Calculated properties

| formula | symmetry | case | theory | remark | result |
|---|---|---|---|---|---|
| amorphous oxide with a metal composition of In:Ga:Zn = 1:2:1 | - | In atom (bonded to 6 O; 3.84 Å from the defect) at an O vacancy holding one H (charge +1; as H on metal; the missing O was bonded to 1 In and 2 Zn; nearest metals Zn at 1.9 Å, In at 1.9 Å, Zn at 1.9 Å, Ga at 3.5 Å and Ga at 3.7 Å) | DFT (r2SCAN) | not checked against measurements; a learned potential made the glass; includes a lasting rearrangement of the glass; without the cell's charged background, about 0.2 eV higher per unit of positive charge; with the core hole its sign may differ | In 1s binding energy shift without final-state effects, relative to the In average in the defect-free film -0.09 eV; initial-state In 1s core-level shift (CLS) from the same atom's binding energy in the pristine structure 0.34 eV |
| gaseous Zn(OH)2 | - | name: dihydroxozinc | binary-encounter-Bethe (BEB) theory on G0W0 levels//ωB97X-D3(BJ) | not checked against measurements | electron-impact ionization rate constant (Maxwellian EEDF, Te = 2 eV) 9.7e-17 m³/s; electron-impact ionization rate constant (Maxwellian EEDF, Te = 3 eV) 9.5e-16 m³/s; electron-impact ionization rate constant (Maxwellian EEDF, Te = 5 eV) 7e-15 m³/s; electron-impact ionization rate constant (Maxwellian EEDF, Te = 10 eV) 4e-14 m³/s |
| aqueous cleavage of the Ge-Ge bond of Ge(OGeH3)2(GeH3)-GeH3 (a cluster model of germanium under its native oxide) by F⁻ | - | 3 additional explicit water molecules, 1 M etchant, direct pathway without adduct formation | ωB97M-V/SMD//B3LYP-D4 | this method missed its lab check; ωB97M-V's barriers for Ge and SiGe are far above those from measured etch rates | gas-phase ΔEel part of the activation Gibbs energy at 25 °C -45.6 kJ mol⁻¹; implicit solvation contribution to the free energy barrier at 25 °C 101.7 kJ mol⁻¹; zero-point energy contribution to the Gibbs free energy of activation at 25 °C -2.2 kJ mol⁻¹; thermal contribution to the activation enthalpy (excluding zero-point energy) at 25 °C -5.0 kJ mol⁻¹; contribution of the entropy of activation to ΔG‡ at 25 °C (−TΔS‡) 69.0 kJ mol⁻¹ |
| a single Co adatom on two layers of pseudomorphic Co on Rh(111) | - | - | DFT-PBEsol | the same calculation in r2SCAN+rVV10 missed its lab check on metal adatoms; it's partly embedded in the top layer; the added element's arrangement is assumed | E_ads (vs. isolated atom, negative = bound) -4.941 eV |
| Si(100)-(2×1), with one Cl on each dimer atom | - | C atom (in C13H17HfO; bonded to H, 2 C and Hf; one of 8 alike) of reacted Hf(MeCp)2Me(OMe) (split into C13H17ClHfO (with Cl from the slab, with no bond to the surface) and CH3 (on Si)), coverage 0.42 per nm² | PBEsol ΔSCF on r2SCAN+rVV10 geometries | its lab check passed, but had no case like this; other products may be lower | binding energy Eb of the carbon 1s level with respect to the vacuum level of the surface without adsorbates (calibrated to one measured line) 289.42 eV |
| a shorted capacitor of polar (Pca21) Hf0.5Zr0.5O2 (001) between Ti-ended TiN(111) electrodes | - | 8 cation planes thick, ordered alloy, rock-salt TiN strained to fit the film, abrupt single-domain model, polarization counted from cubic fluorite, with 1 O added for each outermost cation at its top interface, polarized away from the top interface | HSE06 band edges on the r2SCAN+rVV10 line-up | this method missed its lab check; the film became distorted at an interface | n-type Schottky barrier with polarisation pointing towards the interface 0.80 eV |
| amorphous In-Ga-O with In:Ga = 2:1 | - | O atom (neighbours Ga at 1.86 Å (which has 4 O), In at 2.17 Å (5 O), In at 2.22 Å (7 O), In at 2.41 Å (7 O)), quenched sample no. 4, free of defects, convolved with a 1 eV broadening function, energies calibrated on the observed peak of ZnO | r2SCAN with half a core hole | such values missed their lab check; a learned potential made the glass | onset energy of the oxygen K-edge NEXAFS spectrum at the 0.25 Mb level 531.96 eV; O K-edge absorption centroid position in the 528–548 eV window 538.65 eV; 1st peak energy in O K-XANES (of 2 peaks) 533.6 eV; O K-edge NEXAFS peak energy (2nd peak out of 2) 538.6 eV |
| SiCl adsorbed on Si-terminated NiSi2(111) precovered with 15.6 Si per nm² | - | 1.15 nm² cell | rev-vdW-DF2 | the surface itself rearranges | Bader charge on the adsorbate (net) 0.00 e; work-function difference between the surface with and without the adsorbate -0.06 eV; upper end of the adsorbate's harmonic vibrational spectrum 523 1/cm |
| α-AlF3(01-12) plus one AlF3 unit | - | reaction Al(CH3CN)2* + 3 F* → AlF3(CH3CN)2(g) at the added Al atom (originally bonded to 5 F), 1.92 nm² slab cell | ωB97M-V//r2SCAN+rVV10 | not checked against measurements; a state may be metastable | desorption energy (E_des) of the etch product 3.89 eV |
| Mo(PhMe)2/HCOOH thermal ALD process for Mo on Mo(110) | - | doses: 10 Pa for 2 s then 100 Pa for 10 s, with 5 s purges | a mean-field microkinetic model on rev-vdW-DF2 (worse than guessing on published processes) | this model missed its lab check; the model has no sink for the precursor's carbon, so any that stays limits growth; saturation is unsure, as dense layers rebuild the surface; rests on which adsorbates are assumed to crowd each other; the precursor may go on decomposing, so the real window may end far lower; the film may be impure; near this end, deposition starts late, within 200 more cycles | onset temperature of the ALD window in a scan from 50 to 400 °C 400 °C |
| a 5-atom Co cluster on β-Si3N4(10-10) with 4.5 NH2 and 4.5 NH per nm² | - | lowest form found, unreacted with the surface | rev-vdW-DF2 | the same calculation in r2SCAN+rVV10 missed its lab check; may include a change of the surface itself; an atom lies within the surface; rests on an intact structure that is metastable against reacting with the surface | energy to remove one atom from the cluster as an isolated adatom 2.59 eV |
| bare m-ZrO2(-111) surface | - | In atom (bonded to 3 C, and to O of the surface) of intact adsorbed InMe3, adsorbate coverage of 0.75 per nm² | r2SCAN ΔSCF on r2SCAN+rVV10 geometries | not checked against measurements | In 3d5/2 CLS w.r.t. In bound to 3 C in gaseous Me3In -1.69 eV; initial-state In 3d5/2 CLS referenced to In bonded to 3 C in InMe3 vapor -0.40 eV; screening contribution to the In 3d5/2 binding-energy shift relative to gas-phase TMIn (In bonded to 3 C) -1.29 eV |
| Cu(dmap)2 adsorbed on Al-terminated θ-CuAl2(001) precovered with 10.9 O per nm² | - | 1.83 nm² cell, dmap: 1-dimethylamino-2-propoxide | rev-vdW-DF2 | this method missed its lab check on clean surfaces; the surface itself rearranges; the layer rearranges into a higher form than its reference, and a lower one may exist; an adsorbed state may be short-lived; it may split as it lands; the layer has a lower arrangement that the search missed | adsorbate binding energy (negative = attractive) -3.76 eV |
| TiSi2 | Fddd | Rh randomly substituted for Ti, Ti-site fraction 36%, overall site fraction 11.9/100 | LDA on PBEsol geometries | - | N(EF) 0.36 states/(eV atom) |
| InP | - | migration of the titanium interstitial, path: the lowest for long-range travel, charge +4 | hybrid DFT (HSE06) | the same calculation in r2SCAN missed its lab check | lowest principal component of the activation elastic dipole tensor, transition state minus the orientation average of the ground state (positive if the crystal expands) 0.4 eV; middle eigenvalue of ΔP = P_saddle − ⟨P_ground state⟩, with ⟨ ⟩ the average over orientations (positive for lattice expansion) 2.2 eV; ΔP_max, largest principal elastic dipole of the transition state after subtracting the orientation-averaged ground-state dipole (positive for dilatation of the crystal) 2.2 eV |
| Pt | Fm-3m | free-standing 1.13 nm thick (111) film, 5 atomic layers, with 7.5 Cl atoms/nm² adsorbed in an ordered layer on the top face, 300 K, current along [1-21] | DFT-PBEsol | not checked against measurements; the adsorbed atoms are so close that they probably repel and overlap | width-normalized ballistic conductance 22.6 G₀/nm; ballistic conductance per unit cross-sectional area 1.55 ×10¹⁵ S/m²; (G_bal/A)/(G_bal/A)_bulk 0.716; conductivity ratio σ/σ_bulk assuming equal, constant relaxation times 0.472; fraction of the adsorbate-free film's ballistic conductance along the same lattice direction 0.833 |
| Ga vacancy near the Al2O3/In0.5Ga0.5As(001) (As-terminated) interface | - | at 2.4 Å into In0.5Ga0.5As off interface 1, the As-terminated In0.5Ga0.5As (001) upper face bordering Al2O3, with bonds to 4 As | DFT (r2SCAN) | one site in one model; includes a wider rearrangement of the stack; the carrier is trapped on other atoms nearby; not converged with the cell's size; the same calculation in HSE06 missed its lab check | effective correlation energy U_eff at charge state -2 -0.24 eV |
| amorphous Ga-Zn-O with Ga:Zn = 1:1 | - | Ga atom (bonded to 4 O; 3.64 Å from the defect) at an O vacancy holding one H (charge +1; as H on metal; the missing O was bonded to 1 Ga and 3 Zn; nearest metals Zn at 1.7 Å, Zn at 2.0 Å, Ga at 2.1 Å, Zn at 2.9 Å and Ga at 3.4 Å) | DFT (r2SCAN) | not checked against measurements; a learned potential made the glass; without the cell's charged background, about 0.2 eV higher per unit of positive charge; with the core hole its sign may differ | Ga 1s binding energy shift without final-state effects, relative to the Ga average in the defect-free film -0.34 eV; initial-state Ga 1s core-level shift (CLS) from the same atom's binding energy in the pristine structure 0.07 eV |
| AlSb (space group F-43m) doped with Be to 1.1×10²¹ cm⁻³ (6.25% substitution of Al) | - | periodic impurity array (q = 0), undoped r2SCAN+rVV10 latt. params., w/o SOC | TASK on r2SCAN geometries | not checked against measurements | Fermi energy below the valence band edge for jellium doping of the pure host to the same hole density 0.283 eV |
| Al2Ti | Cmmm | disorder due to antisite defects, LRO parameter S = 0.74 (S = 1 ordered, S = 0 random), ferromagnetic starting moments, static lattice, direction-averaged | PBEsol + Kubo-Greenwood | not checked against measurements; relaxed without spin | residual resistivity ρ_↑ of the spin channel parallel to the initial magnetic moments 290 μΩ-cm; single-spin-channel residual resistivity ρ0 (spin antiparallel to the initial magnetisation) 290 μΩ-cm |
| Ir(111), with a quarter layer of O in fcc hollows (2×2) | - | Cl atom (bonded to Al, and to Ir of the surface) of intact adsorbed AlMeCl2, coverage 0.98 per nm² | RPBE ΔSCF on r2SCAN+rVV10 geometries | not checked against measurements; at best metastable, as a reacted form is lower | core-level Cl 2p3/2 binding-energy shift (relative to Cl bonded to Al in gaseous AlMeCl2, after adding the adsorbate-free surface's work function) -1.89 eV |
| bare Co(0001) substrate | - | ordered monolayer of the phosphonic acid C10H6F17O3P (R-PO(OH)2 → RPO3* + H2, R = 1H,1H,2H,2H-perfluorodecyl), Γ = 3.17 molecules nm⁻², 1/cell | r2SCAN+rVV10 on rev-vdW-DF2 geometries | not checked against measurements | energy change per molecule on reaction of the gas with the uncoated surface (negative if energy is released) -2.40 eV; bare-substrate work function 5.11 eV |
| amorphous oxide with a metal composition of In:Ga:Zn = 5:1:6 | - | O atom (bonded to 3 In and 1 Zn; 3.92 Å from the defect) at interstitial H (charge -1; as a hydroxyl; nearest metals In at 2.6 Å, In at 2.6 Å, In at 2.6 Å, Ga at 2.7 Å and Zn at 2.9 Å) | DFT (r2SCAN) | such values missed their lab check; a learned potential made the glass; it may ionize in a larger cell; metals trap two of the electrons, and in HSE06 such forms are almost never as stable as charge +1; includes a lasting rearrangement of the glass | nuclear quadrupole coupling constant C_Q of ¹⁷O 2.82 MHz; ηQ 0.58 |
| AlN | P63mc | P on N's site at the threading edge (a-type) dislocation, Burgers vector 1/3⟨11-20⟩, line along [0001], glide plane (1-100), core structure: 4 ring, one defect per 10.0 Å of line | DFT (r2SCAN) | - | shortest bond length of P at the dislocation core in the 0 charge state 2.36 Å; net atomic charge of P at the dislocation core from Löwdin population analysis, charge state 0 -0.43 e; lowest-energy site to core center distance (q = 0) 0.5 Å; excess Voronoi cell volume in the defect-free core at its preferred segregation site (charge state 0) 16.3 % |